Simulation summary

## Y8Si3Te4Se in R-3m
GGA-PBEsol results
electronic density of states near the Fermi level (within about 0.4 eV): 0.286 states/eV per atom

## ordered PbHf0.75Ti0.25O3 in Pm, substitutional tin impurity at the lead site (site 3 of 3), 1 in 8
DD-r2SCANH results
computed largest spacing between adjacent energy levels near the Fermi level: 3.988 eV
computed gap between the highest occupied and lowest unoccupied levels: 3.988 eV